Ti6Mo2Cu3Ni [I4mm]; hybrid DFT (HSE06) (remark: doubtful: the cell and its end members may not have kept one structure); Ti$_3$MoCu$_2$–Ti$_3$MoNi$_2$ mixing energy (P4/mmm endmembers as reference): 3.495 meV atom⁻¹